Computed values

DyHBr₂ in P6₃/mmc, #194
functional: r2SCAN+D3(BJ)
enthalpy of formation: -1.79 eV atom⁻¹

Pt₅AlGa in P4/mmm, #123
functional: LDA
enthalpy of formation: -0.54 eV atom⁻¹

BaS₂ (barium disulfide) in Immm, #71
functional: GGA-PBEsol
enthalpy of formation: -1.46 eV atom⁻¹

ordered Cd₀.₄Hg₀.₄Zn₀.₂S in Cm, #8
functional: r2SCAN+SOC
enthalpy of formation: -0.62 eV atom⁻¹

Ca2SiAl in Cmcm
functional: HSE
enthalpy of formation: -0.33 eV atom⁻¹

ordered GaP₀.₈As₀.₂ in Imm2, #44
functional: r2SCAN+D3(BJ)
enthalpy of formation: -0.50 eV atom⁻¹

PbGe₂Te₃ in Cm, #8
functional: GGA-PBEsol
enthalpy of formation: -0.16 eV atom⁻¹

Sb₃AlN₃As in Pm, #6
functional: LDA
remark: doubtful: it includes the strain energy of another functional's geometry
enthalpy of formation: -0.13 eV atom⁻¹